DFT results

| formula | system | method | remark | result |
|---|---|---|---|---|
| dissociation of adsorbed SiClI₂ into SiClI* and I* on Si-terminated TaSi₂(101̄2) | - | optB88-vdW//rev-vdW-DF2 | not checked against measurements; the surface itself rearranges | reaction energy (each species adsorbed separately) -0.35 eV |
| disordered RuO₂/Ru(0001) with 3.8 OH nm⁻², a stand-in for ruthenium's native oxide | reaction O-H* + Ru(tmm)(CO)3 → O-Ru(CO)3(tmm·H)* (Ru(tmm)(CO)3 = tricarbonyl(trimethylenemethane)ruthenium), lateral cell area: 1.57 nm² | optB88-vdW//r2SCAN+rVV10 | not checked against measurements; its electronic state is in doubt; one patch of a glass that a learned potential made | reaction energy (from the separated reactants to the adsorbed products) -1.41 eV |
| the reaction NHN* → N2* + H* on Ir(211) | - | r2SCAN+rVV10//rev-vdW-DF2 | not checked against measurements | reaction energy (each species adsorbed separately) -1.09 eV |
| the reaction SiHN(C(CH3)(NCH3))(CH3)* → SiN(C(CH3)(NCH3))(CH3)* + H* on Ni-terminated δ-Ni2Si(100) (axes b < a < c) | - | r2SCAN+rVV10//rev-vdW-DF2 | not checked against measurements; the surface itself rearranges | reaction energy (each species adsorbed separately) 0.31 eV |
| Si(111), with one H on each top Si atom | etch step (*Si)GeH2(OH) → *SiH + GeH(OH)(g) (GeH(OH) leaving), 1.15 nm² cell | HSE06-D3(BJ)//r2SCAN+rVV10 with a ωB97M-V cluster correction | not checked against measurements | reaction energy (to the adsorbed products, before desorption) 1.00 eV |
| formation of surface-bound ethylcyclopentadienyl and SiCl₃ from adsorbed cyclo[C(CH₂CH₃)(SiCl₃)CHCHCHCH] on the Si termination of NiSi₂(111) | - | r2SCAN+rVV10//rev-vdW-DF2 | not checked against measurements | reaction energy (each species adsorbed separately) -0.92 eV |
| the reaction N(CH3)2* → CH3NCH2* + H* on Mo(111) | - | optB88-vdW//rev-vdW-DF2 | not checked against measurements | reaction energy (each species adsorbed separately) -0.26 eV |
| bare (0001) face of ruthenium | reaction [C5H5N]* + Ru(dmbd)(CO)3 → [C5H5N]Ru(dmbd)(CO)2* + CO (Ru(dmbd)(CO)3 = tricarbonyl(2,3-dimethylbutadiene)ruthenium) at a full inhibitor layer of pyridine (bound by pyridine → pyridine*; 2.5 per nm²), lateral cell area: 1.57 nm² | optB88-vdW//r2SCAN+rVV10 | not checked against measurements | reaction energy (from the separated reactants to the adsorbed products) 0.52 eV; reaction energy (from the separated reactants to the separated products) 0.80 eV |
| dissociation of adsorbed MoCl₃ into MoCl₂* and Cl* on Si-terminated t-MoSi₂(112) (tetragonal) | - | optB88-vdW//rev-vdW-DF2 | this method puts whole depositions too far uphill | reaction energy (each species adsorbed separately) -0.45 eV |
| *AlCl₂I → *AlClI + *Cl on the Al/Rh-terminated RhAl(110) facet | - | r2SCAN+rVV10//rev-vdW-DF2 | this method puts whole depositions too far uphill; a pose with a barely broken bond is lower | reaction energy (each species adsorbed separately) -0.01 eV |
| the reaction Mo(NH2)I2* + H* → Mo(NH2)I* + HI* on Mo/N-terminated β-Mo2N(001) | - | rev-vdW-DF2 | this method puts whole depositions too far uphill; the program warned about an electronic state | reaction energy (each species adsorbed separately) 1.87 eV |
| a-SiO₂ (4.1 OH/nm²) | reaction Ru(PhEt)(Et-chd) → Ru(PhEt)* + Et-chd (Ru(PhEt)(Et-chd) = (1-ethyl-1,4-cyclohexadiene)(ethylbenzene)ruthenium) at a full inhibitor layer of butylphosphonic acid (bound by BuPO3H2 + OH* → PC4H10O3* + H2O; 3.4 per nm²), less one molecule per cell,, lateral cell area: 1.45 nm² | optB88-vdW//r2SCAN+rVV10 | not checked against measurements; one patch of a glass that a learned potential made; the separated products may be too high; the slab has a lower form | reaction energy (from the separated reactants to the separated products) 1.93 eV |
| dissociation of adsorbed SiCl₂F into SiCl₂* and F* on Si-terminated t-WSi₂(112) (tetragonal) | - | r2SCAN+rVV10//rev-vdW-DF2 | not checked against measurements | reaction energy (each species adsorbed separately) -0.34 eV |
| amorphous Si₃N₄ with surface densities of 4.3 NH₂ and 4.3 NH per nm² | reaction OctPO3H2 → C8H18O3P* + H* (by O-H scission, opening one of the surface's Si-N bonds; OctPO3H2 = octylphosphonic acid), lateral cell area: 2.33 nm² | optB88-vdW//r2SCAN+rVV10 | not checked against measurements; its edge-sharing tetrahedra may be unusually reactive; one patch of a glass that a learned potential made; the slab has a lower form | reaction energy (from the separated reactants to the adsorbed products) -2.20 eV |
| CH₂C(O)CHCC* dissociation into CCCHCO* and CH₂* on Co(0001) | - | RPBE//rev-vdW-DF2 | not checked against measurements | reaction energy (each species adsorbed separately) 0.44 eV |
| surface reaction IrCl(ads) + H(ads) → Ir(ads) + HCl(ads) on Si-terminated IrSi(011) (b < a < c setting) | - | r2SCAN+rVV10//rev-vdW-DF2 | this method puts whole depositions too far uphill | reaction energy (each species adsorbed separately) 1.71 eV |
| bare W(110) | reaction Si2Cl6 → Si(SiCl3)Cl2* + Cl* at a full inhibitor layer of (dimethylamino)trimethylsilane (bound by SiMe3(NMe2) → SiC5H14N* + ½ H2; 2.0 per nm²), less one molecule per cell,, 1.48 nm² cell | r2SCAN+rVV10 | not checked against measurements; other bonds change too | reaction energy (from the separated reactants to the adsorbed products) -6.40 eV |
| surface reaction CH₃C(O)O(ads) + O(ads) → CH₂C(O)O(ads) + OH(ads) on Cu(111) | - | r2SCAN+rVV10//rev-vdW-DF2 | not checked against measurements | reaction energy (each species adsorbed separately) 0.40 eV |
| otherwise clean Si(001)-(2×1) with one subsurface Sn atom directly below the reaction site | reaction Cl* + H* → HCl(g) (recombinative desorption) at the two atoms of one dimer (Si-Cl and Si-H), 2.36 nm² slab cell | rev-vdW-DF2//r2SCAN+rVV10 | not checked against measurements | reaction energy (to the separated products) 2.59 eV; reaction energy (to the adsorbed products, before desorption) 2.34 eV; desorption energy of the gaseous product 0.25 eV |
| a-HfO₂ (6.7 OH/nm²) | reaction O-H* + Hf(MeCp)2Me2 → O-Hf(MeCp)Me2* + MeCpH (Hf(MeCp)2Me2 = dimethylbis(methylcyclopentadienyl)hafnium) at a full inhibitor layer of bis(dimethylamino)dimethylsilane (bound by SiMe2(NMe2)2 + H* → SiC4H12N* + C2H7N; 1.7 per nm²), less one molecule per cell,, lateral cell area: 1.19 nm² | rev-vdW-DF2//r2SCAN+rVV10 | not checked against measurements; a surface atom is drawn up, over an unknown barrier; one patch of a glass that a learned potential made | reaction energy (from the separated reactants to the adsorbed products) -0.14 eV; reaction energy (from the separated reactants to the separated products) 0.61 eV |
| amorphous Ta₂O₅ with 4.7 OH per nm², carrying the product of O-H* + MoF₆ → O-MoF₅* + HF | reaction MoF5* + H2 → MoHF4* + HF, lateral cell area: 1.27 nm² | ωB97M-V//r2SCAN+rVV10 | not checked against measurements; one patch of a glass that a learned potential made; the precursor's own reaction is doubtful; the slab has a lower form | reaction energy (from the separated reactants to the separated products) 0.72 eV |
| amorphous Si₂₈B₆P₄O₇₅ (BPSG, 3 B : 2 P : 14 Si) | reaction B-O + H2O → B-OH + H-O of one molecule with one B-O bond, at a representative 1.35 Å B–O bond, attacked B coordinated by 3 O, leaving O by 1 B and 1 Si, B–O–Si angle 142° | r2SCAN on r2SCAN+rVV10 geometries | the same calculation in r2SCAN+rVV10 missed its lab check on reaction energies; the glass is a bond-switching model | reaction energy (from the free gas and the empty glass, negative if favourable) -0.05 eV |
| SiBr₃(a) → SiBr₂(a) + Br(a) step on the C49-TiSi₂(021) slab terminated by Si (bulk cell with a < c < b) | - | optB88-vdW//rev-vdW-DF2 | not checked against measurements | reaction energy (each species adsorbed separately) -0.65 eV |
| dissociation of adsorbed SiF₂ into SiF* and F* on Si-terminated Mo₃Si(110) | - | RPBE//rev-vdW-DF2 | not checked against measurements | reaction energy (each species adsorbed separately) 0.13 eV |